Task: estimate the r2SCAN result for monoclinic URbO₃Cl in P2₁/m.
Answer: Pugh's ratio B/G 1.66, P-wave velocity VP 3.00 km/s, vt 1.73 km/s, average sound speed v_avg 1.92 km/s, θD 207 K and minimum lattice thermal conductivity κ_min 0.47 W/m-K

Q: What does r2SCAN give for DyNiC2 in Amm2 (remark: metallic, and in good metals electrons carry most of the heat)?
A: The Pugh's ratio B/G is 1.60, the P-wave velocity VP is 6.08 km/s, the vt is 3.55 km/s, the average sound speed v_avg is 3.94 km/s, the θD is 512 K and the minimum lattice thermal conductivity κ_min is 1.4 W/m-K.

Q: What does r2SCAN give for hexagonal Ti₆SiAs₂ in P6̄2m (remark: metallic, and in good metals electrons carry most of the heat)?
A: The Pugh's ratio B/G is 1.74, the P-wave velocity VP is 6.94 km/s, the vt is 3.96 km/s, the average sound speed v_avg is 4.40 km/s, the θD is 521 K and the minimum lattice thermal conductivity κ_min is 1.3 W/m-K.

Q: What does r²SCAN+rVV10 give for monoclinic C₅H₃CdN₅O₂ in P2₁/c?
A: The Pugh's ratio B/G is 3.44, the P-wave velocity VP is 3.04 km/s, the vt is 1.39 km/s, the average sound speed v_avg is 1.57 km/s, the θD is 207 K and the minimum lattice thermal conductivity κ_min is 0.64 W/m-K.

Q: What does r2SCAN give for tetragonal Ag₃PtMg₄ in P4/mmm (remark: metallic, and in good metals electrons carry most of the heat)?
A: The Pugh's ratio B/G is 2.41, the P-wave velocity VP is 4.17 km/s, the vt is 2.15 km/s, the average sound speed v_avg is 2.41 km/s, the θD is 278 K and the minimum lattice thermal conductivity κ_min is 0.70 W/m-K.

Task: estimate the r²SCAN+rVV10 result for triclinic C₂H₁₂FeN₁₀O₆ in P1̄ (remark: metallic, and in good metals electrons carry most of the heat).
Answer: Pugh's ratio B/G 2.30, P-wave velocity VP 4.76 km/s, vt 2.50 km/s, average sound speed v_avg 2.80 km/s, θD 401 K and minimum lattice thermal conductivity κ_min 1.3 W/m-K

Task: estimate the r2SCAN result for rhombohedral InLaBa₃O₆ in R3̄c.
Answer: Pugh's ratio B/G 2.11, P-wave velocity VP 4.77 km/s, vt 2.57 km/s, average sound speed v_avg 2.87 km/s, θD 328 K and minimum lattice thermal conductivity κ_min 0.81 W/m-K

Task: estimate the r2SCAN result for tetragonal AlZnCu₂Pt₂Ti₂ in P4̄m2 (remark: metallic, and in good metals electrons carry most of the heat).
Answer: Pugh's ratio B/G 4.51, P-wave velocity VP 4.71 km/s, vt 1.95 km/s, average sound speed v_avg 2.20 km/s, θD 271 K and minimum lattice thermal conductivity κ_min 0.82 W/m-K

Q: What does r2SCAN give for orthorhombic NiCuBiS₃ in P2₁2₁2₁?
A: The Pugh's ratio B/G is 2.45, the P-wave velocity VP is 3.90 km/s, the vt is 2.01 km/s, the average sound speed v_avg is 2.25 km/s, the θD is 250 K and the minimum lattice thermal conductivity κ_min is 0.62 W/m-K.

Task: estimate the r2SCAN result for tetragonal TiBa₂O₄ in I4/mmm.
Answer: Pugh's ratio B/G 1.97, P-wave velocity VP 5.64 km/s, vt 3.11 km/s, average sound speed v_avg 3.46 km/s, θD 415 K and minimum lattice thermal conductivity κ_min 1.1 W/m-K

Task: estimate the r2SCAN result for tetragonal ordered Ba₀.₅Sr₂.₅Mg₂ in P4/mmm (remark: metallic, and in good metals electrons carry most of the heat).
Answer: Pugh's ratio B/G 1.54, P-wave velocity VP 3.40 km/s, vt 2.01 km/s, average sound speed v_avg 2.22 km/s, θD 190 K and minimum lattice thermal conductivity κ_min 0.34 W/m-K

Task: estimate the r2SCAN result for TaNbIrPt in Pmmm (remark: metallic, and in good metals electrons carry most of the heat).
Answer: Pugh's ratio B/G 2.20, P-wave velocity VP 5.05 km/s, vt 2.69 km/s, average sound speed v_avg 3.00 km/s, θD 355 K and minimum lattice thermal conductivity κ_min 0.91 W/m-K

Q: What does r2SCAN give for orthorhombic Bi₂Zr₆Te in Amm2 (remark: metallic, and in good metals electrons carry most of the heat)?
A: The Pugh's ratio B/G is 2.66, the P-wave velocity VP is 4.36 km/s, the vt is 2.18 km/s, the average sound speed v_avg is 2.44 km/s, the θD is 254 K and the minimum lattice thermal conductivity κ_min is 0.59 W/m-K.

Q: What does r2SCAN give for orthorhombic VScB₃ in Cmcm (remark: metallic, and in good metals electrons carry most of the heat)?
A: The Pugh's ratio B/G is 1.09, the P-wave velocity VP is 10.6 km/s, the vt is 6.82 km/s, the average sound speed v_avg is 7.49 km/s, the θD is 1051 K and the minimum lattice thermal conductivity κ_min is 3.0 W/m-K.

Q: What does r2SCAN give for rhombohedral ZnAuCu₂Sc₄ in R3̄m (remark: metallic, and in good metals electrons carry most of the heat)?
A: The Pugh's ratio B/G is 2.18, the P-wave velocity VP is 4.86 km/s, the vt is 2.59 km/s, the average sound speed v_avg is 2.89 km/s, the θD is 329 K and the minimum lattice thermal conductivity κ_min is 0.81 W/m-K.

Q: What does r2SCAN give for tetragonal Ni₉HfGe₂ in P4/mmm (remark: metallic, and in good metals electrons carry most of the heat)?
A: The Pugh's ratio B/G is 2.28, the P-wave velocity VP is 5.69 km/s, the vt is 2.99 km/s, the average sound speed v_avg is 3.35 km/s, the θD is 441 K and the minimum lattice thermal conductivity κ_min is 1.3 W/m-K.